Simulation summary

According to r²SCAN, MgAu2O4 (P21/c, no. 14) (nonmagnetic calculation) has an atomic volume of 12.2 Å3/atom.